## Mg2Zn3Ga in P63/mmc
DFT (r2SCAN) results
formation energy: -0.1 eV/atom

## SrHgAs₂O₇ in No. 2
DFT (r2SCAN) results
net magnetic moment: 0.0 μB/atom

## Cs2TeSe2 in Imm2
r2SCAN+rVV10 results
energy above competing phases: 21 meV/atom

## LiZnI₅ in No. 1
DD-RSH-CAM with spin-orbit coupling results
calculated band gap: 3.2 eV

## BaSr₂PbSe₄ in No. 47
at 0 K, the Pockels tensor results
largest clamped Pockels coefficient r: 0.00 pm/V
largest clamped n³r over the permittivity along the field: 0.00 pm/V
clamped n³r in the best direction: 0.0 pm/V

## RhCuH₂ in No. 166
DFT (r2SCAN) results
net magnetic moment: 0.0 μB/atom

## ReGa₃ in No. 65
DFT (PBE) results
formation energy: -0.1 eV/atom

## Ba₂(NO₂)(OH)₃ in No. 38
HSE06+D3 results
volume: 14 Å³/atom

## Ba₂CaWO₆ in No. 87
DD-r2SCANH with spin-orbit coupling results
excess of the least direct gap over the band gap by DD-r2SCANH: 0.02 eV

## CaTe₃ in No. 229
r2SCAN, from the optical spectrum results
plasma energy of the free electrons: 7.39 eV

## YTiSi in No. 129
DFT (r2SCAN) results
largest atomic moment: 0.69 μB
magnetisation: 0.08 T
size of the spin polarisation at Fermi level: 31 %
lead of parallel spins over the best other order: 37.4 meV per magnetic atom

## Y₂Se₂S in No. 63
r2SCAN+rVV10 results
Fröhlich coupling α of the electrons: 1.28
binding of the electrons' large polaron: 39.5 meV
Fröhlich coupling α of the holes: 1.27
binding of the holes' large polaron: 39.8 meV
mean energy of the longitudinal polar phonons: 30 meV
static permittivity behind the polarons: 17.5

## Hf₂N in No. 164
DFT (r2SCAN) results
volume: 16 Å³/atom

## Hg2GeF6 in P-1
DFT (r2SCAN) results
density: 6.50 g/cm³
energy above competing phases: -28 meV/atom
cohesive energy: 3.22 eV/atom

## Ca2BCN in Cm
DFT (r2SCAN) results
calculated least direct gap: 1.84 eV

## YbNi₂P₂ in No. 139
DFT (r2SCAN) results
phonon-limited resistivity at 300 K along the best direction in r2SCAN: 7.61 μΩ cm
ratio of the highest to the lowest resistivity by direction in r2SCAN: 1.85
phonon-limited resistivity at 77 K by Ziman's formula in r2SCAN: 1.42 μΩ cm
rise of the phonon-limited resistivity with temperature at 300 K in r2SCAN: 0.38 % per K
Drude lifetime of the electrons at 300 K in r2SCAN: 25.3 fs
plasma energy in r2SCAN: 4.20 eV